Compound & Symmetry & Method & Mass density [g/cm3] & ΔE vs. competing phases [meV atom⁻¹] & E_coh per atom [eV atom⁻¹] & experiment \\
\hline
Na2S5 (sodium pentasulfide) & #62 & r2SCAN+rVV10 & 2.18 & -2 & 3.14 & density = 2.08 g/cm³ \\